r²SCAN ΔSCF run on amorphous indium gallium oxide with an atomic In:Ga ratio of 2:1, In atom (neighbours O at 2.03, 2.04, 2.08, 2.25 and 2.27 Å; nearest metal In at 3.14 Å; 2.27 Å from the defect) at an O vacancy (charge +2; the missing O was bonded to 4 In; nearest metals In at 2.3 Å, In at 2.3 Å, In at 2.5 Å, In at 2.7 Å and Ga at 3.8 Å) (remark: not checked against measurements; a learned potential made the glass; without the cell's charged background, about 0.2 eV higher per unit of positive charge) finished: ΔBE(In 3d) relative to the In mean in the defect-free film = 0.23 eV
LAK ΔSCF on r²SCAN geometries run on amorphous In-Ga-Zn oxide (In:Ga:Zn = 1:1:2), metal with a share of the trapped electrons at interstitial H (charge -1; with two electrons trapped on metals) (remark: not checked against measurements; a learned potential made the glass; without the cell's charged background, about 0.2 eV higher per unit of positive charge; most sites may ionize in a larger cell; some sites aren't minima in HSE06; most sites include a lasting rearrangement of the glass; most sites are probably less stable than at charge +1) finished: mean shift in In 3d core-electron binding energy (ΔCEBE) across 29 sites where the atom is indium, measured from that element's average in the defect-free film = -0.52 eV, In 3d XPS binding-energy shift from the element's average in the defect-free film (lowest of 29 sites occupied by In) = -1.18 eV, In 3d binding energy minus its mean over In atoms in the defect-free film, highest of 29 sites where the atom in question is In = 0.02 eV, mean In 3d core-level binding-energy shift over the 9 sites bonded to 3 O (relative to the In mean in the defect-free film) = -0.41 eV, mean In 3d core-level binding-energy shift over the 14 sites bonded to 4 O (relative to the In mean in the defect-free film) = -0.53 eV, mean In 3d core-level binding-energy shift over the 5 sites bonded to 5 O (relative to the In mean in the defect-free film) = -0.65 eV
r²SCAN ΔSCF run on amorphous multicomponent oxide with In, Ga and Zn cations in a mole ratio of 2:3:1, In atom (neighbours O at 2.01, 2.06, 2.08, 2.16 and 2.58 Å; nearest metal Zn at 2.79 Å), pristine structure from quench run 8 (remark: not checked against measurements; a learned potential made the glass) finished: ΔBE(In 3d) relative to the In mean in the defect-free film = -0.08 eV
r²SCAN ΔSCF run on amorphous indium gallium oxide with an atomic In:Ga ratio of 3:1, metal with a share of the trapped electrons at an O vacancy (charge 0) (remark: not checked against measurements; a learned potential made the glass; most sites may ionize in a larger cell; some sites aren't minima in HSE06; some sites include a lasting rearrangement of the glass) finished: mean shift in In 3d core-electron binding energy (ΔCEBE) across 36 sites where the atom is indium, measured from that element's average in the defect-free film = -0.33 eV, In 3d XPS binding-energy shift from the element's average in the defect-free film (lowest of 36 sites occupied by In) = -0.65 eV, In 3d binding energy minus its mean over In atoms in the defect-free film, highest of 36 sites where the atom in question is In = 0.16 eV, In 3d XPS BE shift variability between sites where the probed atom is In (1 SD, n = 36) = 0.19 eV, mean In 3d core-level binding-energy shift over the 5 sites bonded to 3 O (relative to the In mean in the defect-free film) = -0.28 eV, mean In 3d core-level binding-energy shift over the 17 sites bonded to 4 O (relative to the In mean in the defect-free film) = -0.35 eV
HSE06 ΔSCF on r²SCAN geometries run on amorphous In-Zn oxide (In:Zn = 2:1), In atom (neighbours O at 2.01, 2.01, 2.05 and 2.08 Å; nearest metal In at 3.06 Å; 2.52 Å from the defect) at an O vacancy (charge +2; the missing O was bonded to 4 In; nearest metals In at 2.4 Å, In at 2.5 Å, In at 2.5 Å, In at 2.7 Å and Zn at 3.5 Å) (remark: not checked against measurements; a learned potential made the glass; without the cell's charged background, about 0.2 eV higher per unit of positive charge) finished: ΔBE(In 3d) relative to the In mean in the defect-free film = 0.08 eV
LAK ΔSCF on r²SCAN geometries run on amorphous In2O3, In atom (with a share of the trapped electrons; neighbours O at 2.20, 2.22, 2.30, 2.41 and 2.42 Å; nearest metal In at 2.84 Å; 1.85 Å from the defect) at an O vacancy with one H 2.1 Å away (charge -1; as H on metal; the missing O was bonded to 3 In; the metals nearest to the vacant site are In at 1.6 Å, In at 1.8 Å, In at 2.1 Å, In at 3.6 Å and In at 3.8 Å) (remark: not checked against measurements; a learned potential made the glass; it may ionize in a larger cell; metals trap two of the electrons, and in HSE06 such forms are almost never as stable as charge +1; without the cell's charged background, about 0.2 eV higher per unit of positive charge) finished: ΔBE(In 3d) relative to the In mean in the defect-free film = -0.30 eV
r²SCAN ΔSCF run on amorphous multicomponent oxide with In, Ga and Zn cations in a mole ratio of 2:1:2, In atom (with a share of the trapped electrons; neighbours O at 2.19, 2.20, 2.40 and 2.43 Å; nearest metal Zn at 2.85 Å; 1.94 Å from the defect) at an O vacancy (charge 0; the missing O was bonded to 1 In and 3 Zn; nearest metals Zn at 1.5 Å, In at 1.9 Å, Zn at 2.3 Å, Zn at 2.5 Å and Zn at 3.7 Å) (remark: not checked against measurements; a learned potential made the glass) finished: ΔBE(In 3d) relative to the In mean in the defect-free film = -0.13 eV
HSE06 ΔSCF on r²SCAN geometries run on amorphous In-Ga-Zn oxide (In:Ga:Zn = 1:1:4), metal with a share of the trapped electrons at interstitial H (charge -1; with two electrons trapped on metals) (remark: not checked against measurements; a learned potential made the glass; without the cell's charged background, about 0.2 eV higher per unit of positive charge; some sites may ionize in a larger cell; some sites aren't minima in HSE06; some sites include a lasting rearrangement of the glass; most sites are probably less stable than at charge +1) finished: mean shift in In 3d core-electron binding energy (ΔCEBE) across 26 sites where the atom is indium, measured from that element's average in the defect-free film = -0.50 eV, In 3d XPS binding-energy shift from the element's average in the defect-free film (lowest of 26 sites occupied by In) = -0.96 eV, In 3d binding energy minus its mean over In atoms in the defect-free film, highest of 26 sites where the atom in question is In = 0.13 eV, mean In 3d core-level binding-energy shift over the 12 sites bonded to 3 O (relative to the In mean in the defect-free film) = -0.37 eV, mean In 3d core-level binding-energy shift over the 10 sites bonded to 4 O (relative to the In mean in the defect-free film) = -0.54 eV, mean In 3d core-level binding-energy shift over the 3 sites bonded to 5 O (relative to the In mean in the defect-free film) = -0.77 eV
r²SCAN ΔSCF run on amorphous multicomponent oxide with In, Ga and Zn cations in a mole ratio of 3:2:1, In atom (with a share of the trapped electrons; neighbours O at 2.08, 2.13, 2.16 and 2.19 Å; nearest metal In at 2.90 Å; 4.51 Å from the defect) at interstitial H (charge -1; as a hydroxyl; nearest metals Ga at 2.4 Å, In at 2.5 Å, In at 2.8 Å, In at 3.0 Å and In at 3.6 Å) (remark: not checked against measurements; a learned potential made the glass; it may ionize in a larger cell; metals trap two of the electrons, and in HSE06 such forms are almost never as stable as charge +1; without the cell's charged background, about 0.2 eV higher per unit of positive charge) finished: ΔBE(In 3d) relative to the In mean in the defect-free film = -0.26 eV
r²SCAN ΔSCF run on amorphous indium gallium oxide with an atomic In:Ga ratio of 1:2, In atom (with a share of the trapped electrons; neighbours O at 2.15, 2.21, 2.26, 2.41 and 2.58 Å; nearest metal Ga at 2.79 Å; 1.75 Å from the defect) at an O vacancy (charge 0; the missing O was bonded to 2 In and 1 Ga; nearest metals Ga at 1.5 Å, In at 1.8 Å, In at 2.3 Å, Ga at 3.4 Å and Ga at 3.4 Å) (remark: not checked against measurements; a learned potential made the glass) finished: ΔBE(In 3d) relative to the In mean in the defect-free film = -0.04 eV
LAK ΔSCF on r²SCAN geometries run on amorphous multicomponent oxide with In, Ga and Zn cations in a mole ratio of 4:1:1, In atom (neighbours O at 2.04, 2.09, 2.15 and 2.16 Å; H at 1.86 Å; nearest metal Ga at 3.15 Å; 1.86 Å from the defect) at interstitial H (charge -1; as H on metal; nearest metals In at 1.9 Å, In at 2.0 Å, In at 2.7 Å, In at 2.9 Å and In at 3.5 Å) (remark: not checked against measurements; a learned potential made the glass; usually not the lowest form at this charge; without the cell's charged background, about 0.2 eV higher per unit of positive charge) finished: ΔBE(In 3d) relative to the In mean in the defect-free film = -0.12 eV
r²SCAN ΔSCF run on amorphous multicomponent oxide with In, Ga and Zn cations in a mole ratio of 10:1:1, In atom (neighbours O at 2.10, 2.14, 2.14 and 2.21 Å; H at 1.80 Å; nearest metal In at 3.32 Å; 1.8 Å from the defect) at an O vacancy with one H 3.1 Å away (charge -1; as H on metal; the missing O was bonded to 4 In; the metals nearest to the vacant site are In at 1.7 Å, In at 1.9 Å, In at 2.2 Å, In at 3.1 Å and In at 3.7 Å) (remark: not checked against measurements; a learned potential made the glass; it may ionize in a larger cell; metals trap two of the electrons, and in HSE06 such forms are almost never as stable as charge +1; without the cell's charged background, about 0.2 eV higher per unit of positive charge) finished: ΔBE(In 3d) relative to the In mean in the defect-free film = 0.16 eV
r²SCAN ΔSCF run on amorphous multicomponent oxide with In, Ga and Zn cations in a mole ratio of 2:1:1, In atom (neighbours O at 2.07, 2.15, 2.15, 2.17, 2.20 and 2.23 Å; nearest metal Zn at 2.86 Å), pristine structure from quench run 8 (remark: not checked against measurements; a learned potential made the glass) finished: ΔBE(In 3d) relative to the In mean in the defect-free film = -0.61 eV
r²SCAN ΔSCF on HSE06 geometries run on amorphous Al2O3 on an amorphous In3GaZn2O8 substrate, In atom (bonded to 4 O at 2.06 to 2.35 Å and 1 C at 2.17 Å; bonded to the added C; 0.8 Å into the amorphous In3GaZn2O8 from the interface) at C on O's site with added H (charge +5; 0.7 Å into the amorphous In3GaZn2O8 from the interface) in a stack (remark: atoms' shifts narrowly missed their lab check; one small model of the interface; includes a wider rearrangement of the stack; an unsure alignment; atoms move off their sites) finished: In 3d core-level shift (CLS) referenced to the same atom in the defect-free cell = 0.45 eV
HSE06 ΔSCF on r²SCAN geometries run on amorphous indium gallium oxide with an atomic In:Ga ratio of 1:1, In atom (neighbours O at 2.10, 2.12, 2.13, 2.13 and 2.20 Å; nearest metal Ga at 2.95 Å; 2.36 Å from the defect) at an O vacancy (charge +2; the missing O was bonded to 1 In and 2 Ga; nearest metals Ga at 1.9 Å, Ga at 2.1 Å, In at 2.4 Å, In at 3.4 Å and In at 3.6 Å) (remark: not checked against measurements; a learned potential made the glass; without the cell's charged background, about 0.2 eV higher per unit of positive charge) finished: ΔBE(In 3d) relative to the In mean in the defect-free film = 0.70 eV
LAK ΔSCF on r²SCAN geometries run on amorphous multicomponent oxide with In, Ga and Zn cations in a mole ratio of 1:2:1, In atom (with a share of the trapped electrons; neighbours O at 2.16, 2.24, 2.26, 2.48 and 2.49 Å; nearest metal Ga at 2.72 Å; 2.92 Å from the defect) at interstitial H (charge -1; as a hydroxyl; nearest metals Ga at 2.3 Å, Ga at 2.4 Å, In at 2.5 Å, Ga at 2.6 Å and In at 2.9 Å) (remark: not checked against measurements; a learned potential made the glass; metals trap two of the electrons, and in HSE06 such forms are almost never as stable as charge +1; includes a lasting rearrangement of the glass; without the cell's charged background, about 0.2 eV higher per unit of positive charge) finished: ΔBE(In 3d) relative to the In mean in the defect-free film = 0.01 eV
r²SCAN ΔSCF run on amorphous InGaZnO4 (cooled at 3 K/ps), In atom (with a share of the trapped electrons; neighbours O at 2.24, 2.29 and 2.39 Å; nearest metal Zn at 3.03 Å; 4.14 Å from the defect) at interstitial H (charge -1; as a hydroxyl; nearest metals Ga at 2.4 Å, Ga at 2.4 Å, Zn at 2.6 Å, Ga at 3.2 Å and Ga at 3.3 Å) (remark: not checked against measurements; a learned potential made the glass; it may ionize in a larger cell; metals trap two of the electrons, and in HSE06 such forms are almost never as stable as charge +1; without the cell's charged background, about 0.2 eV higher per unit of positive charge) finished: ΔBE(In 3d) relative to the In mean in the defect-free film = -0.82 eV
r²SCAN ΔSCF run on amorphous multicomponent oxide with In, Ga and Zn cations in a mole ratio of 3:1:1, nearest metal to an H on metal at an O vacancy holding one H (charge -1; with two electrons trapped on metals) (remark: not checked against measurements; a learned potential made the glass; without the cell's charged background, about 0.2 eV higher per unit of positive charge; most sites may ionize in a larger cell; some sites include a lasting rearrangement of the glass; most sites are probably less stable than at charge +1) finished: average In 3d binding energy of the 4 sites bonded to 4 O and 1 H minus the average for In in the defect-free film = -0.04 eV, average In 3d binding energy of the 6 sites bonded to 5 O and 1 H minus the average for In in the defect-free film = -0.01 eV
LAK ΔSCF on r²SCAN geometries run on amorphous multicomponent oxide with In, Ga and Zn cations in a mole ratio of 5:1:3, In atom (with a share of the trapped electrons; neighbours O at 2.12, 2.18, 2.30 and 2.52 Å; nearest metal Zn at 3.11 Å; 3.77 Å from the defect) at interstitial H (charge -1; as a hydroxyl; nearest metals Zn at 2.5 Å, Zn at 2.8 Å, In at 2.8 Å, In at 2.8 Å and Zn at 2.8 Å) (remark: not checked against measurements; a learned potential made the glass; it may ionize in a larger cell; metals trap two of the electrons, and in HSE06 such forms are almost never as stable as charge +1; includes a lasting rearrangement of the glass; without the cell's charged background, about 0.2 eV higher per unit of positive charge) finished: ΔBE(In 3d) relative to the In mean in the defect-free film = -0.95 eV
PBEsol ΔSCF on HSE06 geometries run on amorphous Al2O3 on an amorphous InGaZnO4 substrate, In atom (bonded to 4 O at 2.12 to 2.16 Å and 1 S at 2.55 Å; bonded to the added S; 0.7 Å into the amorphous Al2O3 from the interface) at an O vacancy with added S (charge 0; 1.6 Å into the amorphous InGaZnO4 from the interface) in a stack (remark: atoms' shifts narrowly missed their lab check; one small model of the interface; the band offset between the layers probably has the wrong sign) finished: In 3d core-electron binding energy shift (ΔCEBE), zeroed at the interior average of the amorphous InGaZnO4 film without the defect = 0.14 eV, initial-state contribution to the In 3d core-level shift relative to the mean line position inside defect-free amorphous InGaZnO4 = 0.12 eV, screening contribution to the In 3d binding-energy shift with respect to the average inside the a-InGaZnO4 without the defect = 0.02 eV